Simulation summary

DFT-PBEsol predicts that Al at the Zn position in hexagonal Ti₄AuZnC₂ [P6̄m2] (1 in 4) has a substitution energy E_sub of -0.64 eV. r2SCAN+D3(BJ) gives the (10-10) surface of SrIrZn2 [P63/mmc] (3.7 Å film) (remark: doubtful: it includes the strain energy of another functional's geometry) a surface formation energy of 1.27 J m⁻².